Simulation summary

According to r²SCAN+rVV10, C8H6S2 [P2_1/c, No. 14] has an energy above the ground-state hull of 193 meV/atom, an E_coh of 5.04 eV atom⁻¹ and a crystallographic density Dx of 1.50 g cm⁻³.